Computed values

β-Si3N4(0001) with 6.0 OH and 6.0 NH per nm², band of the bend of OH bonded to Si (mixed with the antisymmetric Si-N stretch of NH bonded to two Si; Si-O stretch of OH bonded to Si; 9 modes per cell), 1.5 nm² cell by r2SCAN+rVV10 (remark: such values missed their lab check in r2SCAN+rVV10) -> harmonic wavenumber of the band's lowest mode 990 cm-1, harmonic wavenumber of the band's highest mode 1017 cm-1, harmonic wavenumber (as seen by a field normal to the surface) 1017 cm-1, harmonic wavenumber (as seen by a field parallel to the surface) 990 cm-1
cristobalite-like GeSe2 (I-42d), lithium dopant on a germanium site (LiGe) by DD-RSH-CAM (remark: a charge may not be stable) -> emission width at 300 K (electron capture at charge 0) 0.44 eV